Simulation summary

formula  case  functional  remark  result
SnO2 (P42/mnm) with Se on 3.12% of the O sites (1.7×10²¹ cm⁻³)  periodic array of neutral dopants, at the undoped r2SCAN lattice, site symmetry m, no spin-orbit coupling  r²SCAN  not checked against measurements; another form is close in energy, and other methods may prefer it  calculated ⟨E$_{IB}$⟩ − E$_V$ of the lowest gap impurity band 0.32 eV; calculated lower edge of the lowest in-gap impurity band relative to the VBM 0.20 eV; calculated top of the lowest impurity-state band in the gap above the valence band maximum 0.44 eV; electron filling of the lowest impurity band in the bandgap 100 %; Se character of the lowest in-gap impurity band 24 %; share on Se's neighbours of the lowest impurity band in the gap 10 %
3.0×10²¹ cm⁻³ Cd-doped SiC (polytype 4H, P63mc, C-site dopant fraction 6.25%)  periodically repeated neutral dopants, h site coordinated by 4 Si, r2SCAN lattice constants of the pristine host, site symmetry 3m, no SOC  r²SCAN  not checked against measurements; the structure may be peculiar to so small a cell; another form is close in energy, and other methods may prefer it  calculated ⟨E$_{IB}$⟩ − E$_V$ of the lowest gap impurity band 0.76 eV; calculated lower edge of the lowest in-gap impurity band relative to the VBM 0.32 eV; calculated top of the lowest impurity-state band in the gap above the valence band maximum 1.04 eV; electron filling of the lowest impurity band in the bandgap 100 %; Cd character of the lowest in-gap impurity band 20 %; share on Cd's neighbours of the lowest impurity band in the gap 30 %
MgZnO2 (Pmc21) with Ge on 6.25% of the Mg sites (1.3×10²¹ cm⁻³)  ordered alloy, periodic array of neutral dopants, at the undoped r2SCAN lattice, no spin-orbit coupling  r²SCAN  not checked against measurements; the valence band edge is ill-defined  calculated ⟨E$_{IB}$⟩ − E$_V$ of the lowest gap impurity band 0.13 eV; calculated lower edge of the lowest in-gap impurity band relative to the VBM 0.04 eV; calculated top of the lowest impurity-state band in the gap above the valence band maximum 0.21 eV; electron filling of the lowest impurity band in the bandgap 100 %; Ge character of the lowest in-gap impurity band 0.0 %; share on Ge's neighbours of the lowest impurity band in the gap 20 %
4H-SiC (P63mc) with Mg on 6.25% of the C sites (3.0×10²¹ cm⁻³)  periodic array of neutral dopants, site beside 4 Si (quasi-cubic), at the undoped r2SCAN lattice, site symmetry 1, no spin-orbit coupling  r²SCAN  not checked against measurements; the structure may be peculiar to so small a cell; another form is close in energy, and other methods may prefer it  calculated ⟨E$_{IB}$⟩ − E$_V$ of the lowest gap impurity band 1.01 eV; calculated lower edge of the lowest in-gap impurity band relative to the VBM 0.41 eV; calculated top of the lowest impurity-state band in the gap above the valence band maximum 1.44 eV; electron filling of the lowest impurity band in the bandgap 100 %; Mg character of the lowest in-gap impurity band 5 %; share on Mg's neighbours of the lowest impurity band in the gap 50 %
β-Ga$_2$O$_3$:I (C2/m) with [I] = 3.2×10²¹ cm⁻³ (5.56% of the O sites)  neutral dopants repeated periodically, site with 3 Ga neighbors of which 1 tetrahedral, r2SCAN lattice constants of the undoped host, SOC neglected  HSE06 on r2SCAN geometries  not checked against measurements; the valence band edge is ill-defined  calculated ⟨E$_{IB}$⟩ − E$_V$ of the lowest gap impurity band 0.39 eV; calculated lower edge of the lowest in-gap impurity band relative to the VBM 0.06 eV; calculated top of the lowest impurity-state band in the gap above the valence band maximum 0.87 eV; electron filling of the lowest impurity band in the bandgap 100 %; I character of the lowest in-gap impurity band 42 %; share on I's neighbours of the lowest impurity band in the gap 7 %
4H-SiC (P63mc) with Pb on 6.25% of the C sites (3.0×10²¹ cm⁻³)  periodic array of neutral dopants, site beside 4 Si (hexagonal), at the undoped r2SCAN lattice, site symmetry 3m, no spin-orbit coupling  HSE06 on r2SCAN geometries  not checked against measurements; the structure may be peculiar to so small a cell; another form is close in energy, and other methods may prefer it; the doped cell is a semimetal  calculated ⟨E$_{IB}$⟩ − E$_V$ of the lowest gap impurity band 0.12 eV; calculated lower edge of the lowest in-gap impurity band relative to the VBM -0.15 eV; calculated top of the lowest impurity-state band in the gap above the valence band maximum 0.40 eV; electron filling of the lowest impurity band in the bandgap 100 %; Pb character of the lowest in-gap impurity band 15 %; share on Pb's neighbours of the lowest impurity band in the gap 27 %
4H-SiC (P63mc) with Pb on 2.78% of the C sites (1.3×10²¹ cm⁻³)  periodic array of neutral dopants, site beside 4 Si (hexagonal), at the undoped r2SCAN lattice, site symmetry 3m, no spin-orbit coupling  LAK on r2SCAN geometries  not checked against measurements; another form is close in energy, and other methods may prefer it  calculated ⟨E$_{IB}$⟩ − E$_V$ of the lowest gap impurity band 0.82 eV; calculated lower edge of the lowest in-gap impurity band relative to the VBM 0.61 eV; calculated top of the lowest impurity-state band in the gap above the valence band maximum 0.88 eV; electron filling of the lowest impurity band in the bandgap 100 %; Pb character of the lowest in-gap impurity band 33 %; share on Pb's neighbours of the lowest impurity band in the gap 24 %